First-principles data

Within G0W0@r2SCAN+U, Co1 Ge1 Ni4 O8 (F-43m, No. 216) (start: r²SCAN+U) is found to have a G0W0(r2SCAN+U) quasiparticle gap of 1.33 eV, a minimum spin-conserving direct band gap (G0W0 on r2SCAN+U) of 1.56 eV, an energy separation between spin-up and spin-down conduction band minima from single-shot GW on r2SCAN+U of 2.41 eV and a valence band edge spin splitting (G0W0 on r2SCAN+U) of 0.40 eV.